DFT results

HSE06 run on Al4As3InSb2(010) in Imm2, 6.3 Å film finished: mean nearest-neighbour distance = 2.538 Å, geometric slab thickness excluding atomic radii = 4.861 Å, shortest nearest-neighbor distance = 2.446 Å
PBEsol run on As3In4N in Amm2, point defect S_As (site 1 of 2), 1 in 12 finished: density of states within about 0.4 eV of the Fermi energy = 0.145 states/eV per atom
r2SCAN+SOC run on Cr3Si-type AlMo3, point defect Pb_Mo, 1 in 24 (remark: doubtful: it includes the strain energy of another functional's geometry) finished: substitution energy = 3.85 eV
r2SCAN+SOC run on WPt9Cu2 in P4/mmm, neutral Cu-on-Pt antisite (site 3 of 4), 48-atom cell, from the pure elements (remark: doubtful: it includes the strain energy of another functional's geometry) finished: energy of formation = -0.01 eV
LDA run on Ag8Ni(110) in I4/mmm, 18.0 Å film finished: density of states within about 0.2 eV of the Fermi energy = 0.346 states/eV per atom
LDA run on Ge5S2SeTe2 in P1, neutral point defect Ge_Se, 50-atom cell, from the pure elements (remark: doubtful: it includes the strain energy of another functional's geometry) finished: energy of formation = 1.38 eV
PBEsol run on WRh4Pt4 in I4/mmm, (001) surface, 3.9 Å film finished: WF = 5.46 eV
HSE06 run on ZrIrGa5 in P4/mmm, neutral Ir-on-Ga antisite (12-fold site), 28-atom cell finished: density of states within about 0.4 eV of the Fermi energy = 0.235 states/eV per atom
r2SCAN+rVV10 run on BaNb4O6 in P4/mmm finished: density of states within about 0.4 eV of the Fermi energy = 0.231 states/eV per atom
optB88-vdW run on Al2CuZr in P4/mmm, point defect Ga_Al, 1 in 16 finished: density of states within about 0.4 eV of the Fermi energy = 0.409 states/eV per atom
HSE06 run on Sc4Au3Ge in R-3m, (10-10) surface, 5.5 Å film finished: computed band-gap energy = 0.00 eV
r2SCAN run on GaNbO4 (gallium orthoniobate) in C2/m finished: computed largest gap near EF = 4.046 eV, computed highest occupied to lowest unoccupied eigenvalue gap = 4.046 eV
MACE-MPA-0 (machine-learned potential) run on C4Hf2NbV in C2/m finished: softest optical mode frequency at q = 0 (negative if unstable) = 125.6 cm^-1
PBEsol run on ZrTi6Sn4 in C2/m finished: density of states within about 0.4 eV of the Fermi energy = 1.029 states/eV per atom
r2SCAN+rVV10 run on Sb2Se2Te in R3m, point defect Ta_Sb (next to 6 Se), 1 in 14 finished: a-axis length = 4.151 Å, lattice parameter c = 28.91 Å, doped-site bond distance d_avg, averaged over the 6 nearest neighbours = 2.612 Å, relative change in volume per atom = -0.652 %
r2SCAN run on CSi2Sn(100) in Fmm2, 12.8 Å film finished: electron affinity (EA) = 4.11 eV
HSE06 run on As2Sc3Te in P6_3/mmc, point defect Br_Te, 1 in 8 finished: substitution energy = 0.62 eV
HSE06 run on Ge2HfNb2Ti in I4mm (remark: doubtful: it includes the strain energy of another functional's geometry) finished: formation energy from the elements = -0.66 eV atom⁻¹
PBEsol run on Ac3IO4 in P4/mmm, point defect Se_I, 1 in 4 finished: substitution energy = 2.15 eV
r2SCAN run on Ru2B3 in P63/mmc finished: a-axis length = 2.909 Å, lattice parameter c = 12.76 Å; vs experiment: a = 2.905, c = 12.81 Å (hexagonal)
LDA run on Al8Co3Cu2 in Cmmm (remark: doubtful: it includes the strain energy of another functional's geometry) finished: formation energy from the elements = -0.38 eV atom⁻¹
HSE06 run on InLa7 in Fm-3m, neutral point defect V_La (next to 2 In and 10 La), 32-atom cell finished: density of states within about 0.4 eV of the Fermi energy = 1.164 states/eV per atom
PBEsol run on CdHg4Zn3Te8 in Cmm2, neutral Hg interstitial, 32-atom cell (remark: doubtful) finished: total spin moment ms of the cell = 0.184 Bohr magnetons, max. atomic spin moment ms = 0.046 Bohr magnetons
HSE06 run on Co2Ni3Pt2 in C2/m (remark: doubtful: it includes the strain energy of another functional's geometry) finished: formation energy from the elements = -0.25 eV atom⁻¹